First-principles data

Formula, Symmetry, System, Method, "Ordering energy by a learned potential, in cells that it relaxed and DFT didn't [meV per atom]"
Tl2Pb2Te3 (thallium lead telluride), "Fdd2, no. 43", pair: Pb Tl, "a learned potential, in random cells that it relaxed and DFT didn't", 15
Lu-Fe-Al compound Lu2Fe3Al, "P6_3/mmc, no. 194", pair: Al Fe, "a learned potential, in random cells that it relaxed and DFT didn't", 17
Fe-V-Al compound Fe2VAl, "Fm-3m, no. 225", pair: Al V, "a learned potential, in random cells that it relaxed and DFT didn't", 62
Mg-Ni-In compound Mg2Ni5In3, "R-3m, no. 166", pair: In Mg, "a learned potential, in random cells that it relaxed and DFT didn't", 27